First-principles data

[LDA] SnSb2Te4 (space group R-3m), sheet, 1-layer: cleavage energy Ecl = 0.3 J/m2
[PET-OMat-S+D3(BJ) (machine-learned potential)] MoW2S3Se3 (space group Cm), sheet, 2-layer: cleavage energy Ecl = 0.6 J/m2